Simulation summary

RPBE + dilute-defect thermodynamics predicts that Ru2Al3 intermetallic [I4/mmm] (0.2 at.% excess Ru) (remark: the same calculation in r2SCAN missed its lab check on diffusion in compounds; uses lower magnetic states in which it wasn't relaxed) has a Q_eff(V_Al, ⟂ c, 300 °C) = E_f + Em of 2.07 eV, a Q_eff(V_Ru, ⟂ c, 300 °C) = E_f + Em of 5.24 eV, an apparent basal-plane diffusion activation energy at 300 °C, Al antisite–vacancy complex mechanism, formation plus migration of 8.44 eV, an apparent basal-plane diffusion activation energy at 300 °C, Ru antisite–vacancy complex mechanism, formation plus migration of 1.70 eV, an effective activation energy for divacancy-mediated diffusion in the basal plane at 300 °C (formation + migration) of 5.10 eV and an effective activation energy for Al interstitial-mediated diffusion in the basal plane at 300 °C (formation + migration) of 5.55 eV.
PBE0-D3(BJ) gives the gas-phase reaction InMe2(dmp) + H2O → InMe(OH)(dmp) + CH4 (dmp: 3-dimethylaminopropyl) an absolute wavenumber of the transition state's imaginary normal mode of 1061 1/cm, a breaking O-H bond length in the transition state of 1.164 Å, a breaking In-C bond length in the transition state of 2.495 Å, a transition-state C-H bond length (bond being formed) of 1.486 Å and a transition-state In-O bond length (bond being formed) of 2.272 Å.
PBEsol on rescaled r2SCAN geometries predicts that a freestanding 1.13-nm-thick (110)-oriented thin film of molybdenum silicide MoSi2 [I4/mmm] (5 atomic layers, with 5.6 F atoms/nm² adsorbed in an ordered layer on the top face) (remark: not checked against measurements) has an E_ads per F atom (vs. ½ F2, negative = exothermic, ZPE excluded) of -3.60 eV.
RPBE//r2SCAN+rVV10 predicts that the reaction SiH2CH3* + H* → SiH2* + CH4(g) (elimination from an adsorbed fragment; the group's CH3 leaves with the other site's H) at two bonded surface atoms (Si-SiH2CH3 and Si-H) on otherwise H-covered Si(110) (1.25 nm² cell) (remark: not checked against measurements; other bonds change too; the path's product lies well above the lowest) has a reaction energy ΔE with the products at infinite separation of 1.83 eV and an energy required to desorb the gaseous product of -0.07 eV.
r2SCAN+rVV10//rev-vdW-DF2 predicts that the reaction Mo(CH2CHCH2)Cp(CO)2* → Mo(CH2CHCH2)(CO)2* + (Cp)* on Mo(110) precovered with 1.7 (Cp) per nm² (1.75 nm² cell) (remark: the same calculation in rev-vdW-DF2 missed its lab check on clean surfaces' barriers; a lower path may have been missed; only an estimate, as no saddle converged; DFT didn't follow the whole path) has an apparent activation energy relative to the gas-phase reactant of -2.90 eV.
LAK predicts that Heusler MgNi2In [Fm-3m] (r2SCAN structure) has a resistivity–mean free path product, constant-λ approximation of 7.65 ×10⁻¹⁶ Ω m².
PBEsol on rescaled r2SCAN geometries predicts that the complex of two fluorine atoms replacing two copper atoms in Cu [Fm-3m] (108-site supercell) (remark: not checked against measurements; the two sharing one site, which wasn't tried, may be lower; only an order of magnitude, with no vibrational entropy) has a log10 of the equilibrium association constant K = [XY]/([X][Y]) in dilute solution at 100 °C (pair and free-solute concentrations per host atom) of 5.8 and a log10 of the equilibrium association constant K = [XY]/([X][Y]) in dilute solution at 400 °C (pair and free-solute concentrations per host atom) of 2.6.
a collision-limit estimate on CCSD(T)//PBE0-D3(BJ) gives the gas-phase reaction HfCp(NMe2)3 → HfCp(NMe2)2 + NMe2 (remark: not checked against measurements) a common logarithm of an upper bound on the high-pressure-limit rate constant in s⁻¹ at 200 °C of -21.9, a common logarithm of an upper bound on the high-pressure-limit rate constant in s⁻¹ at 300 °C of -14.6 and a common logarithm of an upper bound on the high-pressure-limit rate constant in s⁻¹ at 400 °C of -9.5.
r²SCAN gives a Ga atom (with a share of the trapped electrons; neighbours O at 1.87, 1.87 and 1.92 Å; nearest metal Zn at 2.33 Å; 3.32 Å from the defect) at interstitial H (charge -1; as a hydroxyl; nearest metals In at 2.6 Å, In at 2.6 Å, In at 3.2 Å, Ga at 3.3 Å and Zn at 3.7 Å) in amorphous In-Ga-Zn oxide (In:Ga:Zn = 3:1:1) (remark: a learned potential made the glass; metals trap two of the electrons, and in HSE06 such forms are almost never as stable as charge +1) a change in atomic-sphere s occupancy Δns (same atom, with the defect minus without) of 0.12.
transition-state theory on rev-vdW-DF2//r2SCAN+rVV10 gives an inhibitor layer of aniline (bound by aniline → aniline*) on amorphous HfO2 with 6.7 × 10¹⁴ F atoms/cm² (1.19 nm² cell, 0.8 molecules per nm²) (remark: r2SCAN+rVV10 missed its lab check on layers' densities and losses; one patch of a glass that a learned potential made; the slab has a lower form) a log10 of the first-order rate constant for molecular desorption in s⁻¹ at 150 °C of 3.0, a log10 of the first-order rate constant for molecular desorption in s⁻¹ at 250 °C of 5.8, a log10 of the first-order rate constant for molecular desorption in s⁻¹ at 350 °C of 7.6 and a log10 of the first-order rate constant for molecular desorption in s⁻¹ at 450 °C of 9.0.
HSE06 on r2SCAN geometries gives a Ga atom (bonded to 4 O; 2.84 Å from the defect) at interstitial H (charge +1; as a hydroxyl; nearest metals Ga at 2.5 Å, In at 2.6 Å, In at 2.8 Å, Zn at 2.8 Å and Ga at 2.8 Å) in InGaZnO4 with an amorphous structure (remark: such values missed their lab check; a learned potential made the glass; the sign means little, as η is near 1) a gallium-71 quadrupolar coupling C_Q of 19.5 MHz.
r2SCAN-D4//PBE0-D3(BJ) gives gaseous [V(OEt)4]2 (remark: a ground state's spin is unsure) an energy of the broken-symmetry singlet relative to the triplet of 0.6 kJ mol⁻¹.
B2GP-PLYP-D3(BJ)//ωB97X-D3(BJ) gives the gas-phase ion-pair formation e⁻ + MoO2HCl → MoO2Cl⁺ + H⁻ + e⁻ (remark: not checked against measurements) a thermodynamic threshold (T = 0 K) of 11.54 eV.
DD-RSH-CAM gives Pd on Al's site in alpha-Al2O3 [R-3c] a highest stable defect charge state of 1 e and a minimum stable charge q_min of -3 e.
HSE06 on r2SCAN geometries gives Bi-doped SiGe (F-43m, 7.3×10²⁰ cm⁻³, 3.12% of Ge sites substituted) (ordered alloy, periodic array of neutral dopants, at the undoped r2SCAN lattice, no spin-orbit coupling) (remark: this method missed its lab check) a calculated Eg(doped) − Eg(undoped), taken between host-like band edges of -0.072 eV.
transition-state theory on r2SCAN+rVV10 (no better than guessing on published processes) gives the initial uptake of MoCl5 after the inhibitor trimethoxy(phenyl)silane (100 Pa; a layer with a one-molecule gap in each cell wherever it stays) on bare Mo(110) surface versus an amorphous Si3N4 surface with 4.3 NH2 per nm² and 4.3 NH per nm² (precursor at 10 Pa) (remark: this method missed its lab check on sticking probabilities; first steps on ideal surfaces, not a film's selectivity; one patch of a glass that a learned potential made; the slab has a lower form; this approach missed its lab check on selectivity; uptake on Mo(110) may be too high; uptake on Si3N4 may be too high) a log10 of the ratio of the uptake rate on Mo(110) to that on Si3N4 at 250 °C of 0.0, a log10 of the ratio of the uptake rate on Mo(110) to that on Si3N4 at 400 °C of 0.1 and a log10 of the ratio of the uptake rate on Mo(110) to that on Si3N4 at 550 °C of 0.5.